{"formula": "monoclinic PbGeSi2O8", "sg": "C2, no. 5", "xc": "HSE06@PBE", "calculated energy band gap [eV]": 3.68}
{"formula": "orthorhombic ZnB2CSi", "sg": "Pmn2_1, no. 31", "case": "uniaxial ε_[100] = +2.4%, ε⊥ = 0", "xc": "PBEsol", "average distance from each atom to its closest neighbor [Å]": 1.838, "shortest center-to-vertex distance in the Si coordination polyhedron [Å]": 2.067, "longest Si bond length in the first coordination shell [Å]": 2.107}
{"formula": "monoclinic In6GaAlN8", "sg": "Pm, no. 6", "xc": "PBE", "remark": "doubtful: the gap is so narrow that the bands may be crossed or inverted", "calculated energy band gap [eV]": 0.03}
{"formula": "cubic VS2", "sg": "Pa-3, no. 205", "xc": "PBEsol", "heat of formation [eV atom⁻¹]": -0.69}
{"formula": "WO2", "case": "two-dimensional (2D) nanosheet", "xc": "PBE", "cell parameter a [Å]": 2.841, "average distance from each atom to its closest neighbor [Å]": 2.057, "vertical height h between the lowest and highest atoms [Å]": 2.482}
{"formula": "Bi2Se2Te", "case": "two-dimensional (2D) nanosheet, under an in-plane biaxial strain of -0.8%", "xc": "LDA", "ionization potential (IP) [eV]": 6.03}
{"formula": "rhombohedral NaICl2", "sg": "R-3m, no. 166", "xc": "PBEsol", "heat of formation [eV atom⁻¹]": -0.95}
{"formula": "orthorhombic CaZrPt2Pb", "sg": "Cmmm, no. 65", "case": "P = 2 GPa", "xc": "PW91", "remark": "doubtful: the k-mesh, or the interpolation on it, may be too coarse", "D(E) averaged from about 0.2 eV below to about 0.2 eV above EF [states/eV per atom]": 0.494}
{"formula": "orthorhombic YHf2Zr", "sg": "Pmm2, no. 25", "case": "+2.4% [001] uniaxial strain", "xc": "r2SCAN", "lowest Γ-point phonon frequency excluding acoustic modes (imaginary reported as negative) [cm⁻¹]": 71.29}
{"formula": "trigonal ordered Hg0.5Zn0.5Se", "sg": "P-3m1, no. 164", "xc": "PBEsol+D3(BJ)", "remark": "without LO-TO splitting", "highest-frequency Γ mode without LO–TO splitting [cm⁻¹]": 223}
{"formula": "SrO", "sg": "P4/nmm", "xc": "rev-vdW-DF2", "remark": "doubtful", "hole effective mass (harmonic mean over directions) [m_e]": 1.478}
{"formula": "tetragonal LaLuAl2O6", "sg": "I-42m, no. 121", "case": "biaxial ε∥ = +1.5%, (001) plane", "xc": "PBE", "elastic strain energy [meV per atom]": 4.036, "average in-plane normal stress (+ tensile, − compressive) [GPa]": 4.212}